Computed values

According to r²SCAN, Na2BaSiS4 [I-42m, No. 121] has a magnetic moment of 0.0 μB/atom.